{"formula": "Zr2Al3", "sg": "P4/m", "case": "(110) surface, 4.7 Å film", "xc": "r²SCAN", "mean nearest-neighbour distance [Å]": 2.763, "separation of the film's two opposite outermost atomic planes [Å]": 3.314, "minimum atomic pair distance r_min [Å]": 2.716}
{"formula": "NpB12", "sg": "Fm-3m, #225", "case": "(001)-oriented surface, film 7.4 angstroms in thickness", "xc": "PBEsol", "mean nearest-neighbour distance [Å]": 1.743, "separation of the film's two opposite outermost atomic planes [Å]": 5.952, "minimum atomic pair distance r_min [Å]": 1.628}
{"formula": "CuCo2As2O8", "sg": "P-1, #2", "case": "(001)-oriented surface, film 6.2 angstroms in thickness", "xc": "HSE06", "mean nearest-neighbour distance [Å]": 1.742, "separation of the film's two opposite outermost atomic planes [Å]": 4.837, "minimum atomic pair distance r_min [Å]": 1.661}
{"formula": "GeSiCSn", "sg": "Pmm2, #25", "case": "(010)-oriented surface, film 9.4 angstroms in thickness", "xc": "r²SCAN", "mean nearest-neighbour distance [Å]": 2.191, "separation of the film's two opposite outermost atomic planes [Å]": 8.615, "minimum atomic pair distance r_min [Å]": 1.931}
{"formula": "NbRuCo", "case": "(11-20) film, roughly 8 Å in thickness, outermost Co sites occupied by Al", "xc": "PBEsol", "mean nearest-neighbour distance [Å]": 2.480, "thickness between the outermost atoms [Å]": 7.858, "dNN between a substituted site and the rest of the film [Å]": 2.562}
{"formula": "La2AsSb", "case": "(110) film, about 9 Å thick ({100} on the underlying cubic axes), with Lu for the outermost La", "xc": "PBEsol", "mean nearest-neighbour distance [Å]": 2.951, "thickness between the outermost atoms [Å]": 6.425, "dNN between a substituted site and the rest of the film [Å]": 2.751}
{"formula": "beta-As2Te3", "sg": "R-3m", "case": "sheet, 2 layers", "xc": "HSE06+D3", "mean nearest-neighbour distance [Å]": 2.830, "thickness between the outermost atoms [Å]": 16.66}
{"formula": "Sr2CuP2O8", "sg": "C2/m", "case": "(001) surface, 6.3 Å film", "xc": "HSE06", "remark": "not the ground state", "mean nearest-neighbour distance [Å]": 1.704, "separation of the film's two opposite outermost atomic planes [Å]": 4.479, "minimum atomic pair distance r_min [Å]": 1.503}
{"formula": "Fe3Pt2Pd", "case": "(101) film, approximately 10 Å in thickness, {301}-oriented in the parent tetragonal frame, silver in place of the outermost platinum", "xc": "PBEsol", "mean nearest-neighbour distance [Å]": 2.539, "thickness between the outermost atoms [Å]": 9.659, "dNN between a substituted site and the rest of the film [Å]": 2.719}
{"formula": "Sc5Ag4Zn", "sg": "P4/mmm, #123", "case": "(101)-oriented surface, film 6.6 angstroms in thickness", "xc": "r²SCAN", "mean nearest-neighbour distance [Å]": 2.786, "separation of the film's two opposite outermost atomic planes [Å]": 6.000, "minimum atomic pair distance r_min [Å]": 2.554}
{"formula": "Nb4Ir5Zn", "sg": "P4/mmm, #123", "case": "(110)-oriented surface, film 8.1 angstroms in thickness", "xc": "r²SCAN", "mean nearest-neighbour distance [Å]": 2.619, "separation of the film's two opposite outermost atomic planes [Å]": 7.000, "minimum atomic pair distance r_min [Å]": 2.573}
{"formula": "RuNi2Cu2", "sg": "R-3m", "case": "(11-20) surface, 5.1 Å film", "xc": "PBEsol", "mean nearest-neighbour distance [Å]": 2.416, "separation of the film's two opposite outermost atomic planes [Å]": 3.619, "minimum atomic pair distance r_min [Å]": 2.398}
{"formula": "chalcopyrite LiAlTe2", "case": "(110)-oriented surface, film 6.7 angstroms in thickness", "xc": "HSE06", "mean nearest-neighbour distance [Å]": 2.586, "separation of the film's two opposite outermost atomic planes [Å]": 5.132, "minimum atomic pair distance r_min [Å]": 2.465}
{"formula": "FePt4Pd", "sg": "P4/mmm, #123", "case": "(110)-oriented surface, film 5.8 angstroms in thickness", "xc": "PBEsol", "mean nearest-neighbour distance [Å]": 2.642, "separation of the film's two opposite outermost atomic planes [Å]": 3.979, "minimum atomic pair distance r_min [Å]": 2.558}
{"formula": "Li2TaO3", "sg": "C2/m, #12", "case": "(010)-oriented surface, film 13.2 angstroms in thickness", "xc": "HSE06", "mean nearest-neighbour distance [Å]": 1.963, "separation of the film's two opposite outermost atomic planes [Å]": 11.87, "minimum atomic pair distance r_min [Å]": 1.882}
{"formula": "YZn2Sn2", "sg": "Cmcm, #63", "case": "(001)-oriented surface, film 4.3 angstroms in thickness", "xc": "PBEsol", "mean nearest-neighbour distance [Å]": 2.716, "separation of the film's two opposite outermost atomic planes [Å]": 3.005, "minimum atomic pair distance r_min [Å]": 2.464}